Simulation summary

| Compound | Symmetry | Method | Calculated direct band gap [eV] |
|---|---|---|---|
| CoHgCs2Cl6 | I4/mmm, No. 139 | r2SCAN+rVV10 | 1.31 |